Calculated properties

compound & space group & functional & remark & energy of mixing from SrPdGa and SrPdSn in the P-62m structure [meV/atom] \\
\hline
SnGa₂Pd₃Sr₃ & Amm2 & r2SCAN+SOC & doubtful: it includes the strain energy of another functional's geometry & 0.781 \\